Calculated properties

We ran HSE06 hybrid DFT on Sn₄Ni₃ (C2/m, #12) (remark: not checked against measurements) and found that its Sharvin conductance per unit area through the (111) plane is 0.579 ×10¹⁵ S/m² and its mean ballistic G/A, averaged over all planes is 0.538 ×10¹⁵ S/m².
We ran r2SCAN meta-GGA on a Zn atom (bonded to 4 O; 3.62 Å from the defect) at an O vacancy with one H 4.0 Å away (charge -1; as H on metal; the missing O was bonded to 4 Zn; the metals nearest to the vacant site are In at 1.9 Å, Zn at 2.0 Å, Zn at 2.0 Å, Zn at 2.0 Å and In at 3.2 Å) in amorphous indium zinc oxide with an atomic In:Zn ratio of 1:5 (remark: not checked against measurements; a learned potential made the glass; it may ionize in a larger cell; metals trap two of the electrons, and in HSE06 such forms are almost never as stable as charge +1; without the cell's charged background, about 0.2 eV higher per unit of positive charge; with the core hole its sign may differ) and found that its initial-state Zn 1s core-level binding energy shift relative to the Zn average in the defect-free film is 0.04 eV and its initial-state Zn 1s core-level binding energy shift relative to the same atom in the defect-free structure is 0.12 eV.
When a substitutional Ta impurity at the Os site (Ta_Os) in AlOs (Pm3̄m, #221) is calculated with RPBE on r2SCAN geometries (remark: not checked against measurements), the dissolution energy of Ta with elemental bulk Ta and Os as reference states is 0.36 eV.
When intergranular diffusion of carbon along the Σ5(210)[001] symmetrical tilt boundary of bcc tungsten is calculated with r2SCAN meta-GGA (remark: this method missed its lab check), the energy of substitutional C relative to the lowest-energy C configuration there is 0.26 eV and the E(C_i) − E(most stable C state there) is 0.00 eV.
When the splitting of surface-bound SiH₂I₂ into adsorbed SiH₂I and one iodine adatom on the silicon-terminated (101̄2) face of NbSi₂ precovered with 6.5 bromine atoms per square nanometer (A = 1.53 nm²) is calculated with harmonic transition-state theory on optB88-vdW//rev-vdW-DF2 (remark: the same calculation in rev-vdW-DF2 missed its lab check on clean surfaces' barriers; the surface itself rearranges; the layer rearranges into a higher form than its reference, and a lower one may exist; the barrier may be too low, as DFT didn't follow the whole path), the log10 of the forward rate constant in s⁻¹ at 200 °C is -5.7, the log10 of the forward rate constant in s⁻¹ at 300 °C is -2.6, the log10 of the forward rate constant in s⁻¹ at 400 °C is -0.5, the log10 of the reverse rate constant in s⁻¹ at 300 °C, per site at unit coverages is 0.6 and the log₁₀ of the reaction probability per gas-surface collision at 300 °C, without blocking by the layer is -14.7.
When an In atom (bonded to 5 O; 3.80 Å from the defect) at interstitial H (charge +1; as a hydroxyl; nearest metals In at 2.5 Å, In at 2.7 Å, In at 2.9 Å, In at 3.0 Å and In at 3.1 Å) in amorphous indium gallium oxide with an atomic In:Ga ratio of 3:1 is calculated with r2SCAN meta-GGA (remark: not checked against measurements; a learned potential made the glass; without the cell's charged background, about 0.2 eV higher per unit of positive charge; with the core hole its sign may differ), the initial-state In 1s core-level binding energy shift relative to the In average in the defect-free film is 0.18 eV and the initial-state In 1s core-level binding energy shift relative to the same atom in the defect-free structure is 0.15 eV.
We ran r2SCAN meta-GGA on a single interstitial Mg atom in a-SrTiO₃ (net charge +2, mean of per-cell minimum-energy sites) (remark: a learned potential made the glass) and found that its Bader charge on the Mg atom is 1.73 e and its total magnetization is 0.0 Bohr magnetons.
We ran PBEsol on rescaled r2SCAN geometries on the V_Ti–I complex in AlTiN₂ (I4₁/amd, #141) (I with 6 N and 3 Ti neighbours, one Al moved onto an Ti site) (remark: not checked against measurements; the small cell strains the interstitial, raising its energy; the lone vacancy reconstructs, with one Al atom moved from its own site to a site of Ti) and found that its binding energy of interstitial iodine to the vacancy excluding ZPE (positive for attraction) is 4.71 eV and its energy released when the vacancy captures an interstitial I atom (positive if exothermic, with r²SCAN zero-point correction) is 4.72 eV.